## Pb4SiGe5 in Cm
DFT-LDA results
density of states within about 0.2 eV of the Fermi level: 0.083 states/eV per atom

## rock-salt indium arsenide in Fm-3m, (001) plane strained biaxially by +1%
r2SCAN meta-GGA results
density of states within about 0.2 eV of the Fermi level: 0.556 states/eV per atom
mean Fermi velocity: 7.829 10⁵ m/s
energy relative to the unstrained cell: 2.471 meV/atom
mean in-plane stress, positive in tension: 1.649 GPa